[DD-r2SCAN] cubic BAs, C-on-As substitution adjacent to a B vacancy defect, minimum-energy configuration at every charge state (remark: the spin is unsure; not checked against measurements): relaxation volume (charge -1, Fermi level at the valence band top) = -12.1 Å³, relaxation volume (charge -1, Fermi level at the conduction band bottom) = -11.0 Å³, slope of the formation energy with tensile biaxial strain in the (001) plane (charge -1, Fermi level at the valence band top) = 168 meV/%, slope of the formation energy with tensile strain under uniaxial stress along [110] (charge -1, Fermi level at the valence band top, minimum over orientations) = 28 meV/%, slope of the formation energy with tensile strain under uniaxial stress along [110] (charge -1, Fermi level at the valence band top, maximum over orientations) = 137 meV/%
[r2SCAN ΔSCF] amorphous InGaZnO_x (In/Ga/Zn molar ratio 3/1/1), In atom (with a share of the trapped electrons; neighbours O at 2.18, 2.19, 2.29 and 2.58 Å; nearest metal Zn at 2.72 Å; 2.22 Å from the defect) at an O vacancy holding one H (charge -1; as H on metal; the missing O was bonded to 2 In and 2 Zn; nearest metals Zn at 1.9 Å, In at 2.2 Å, In at 2.3 Å, Zn at 2.3 Å and Zn at 3.0 Å) (remark: not checked against measurements; a learned potential made the glass; it may ionize in a larger cell; metals trap two of the electrons, and in HSE06 such forms are almost never as stable as charge +1; without the cell's charged background, about 0.2 eV higher per unit of positive charge): core-level In 3d binding-energy shift (relative to its element's mean in the defect-free film) = -0.66 eV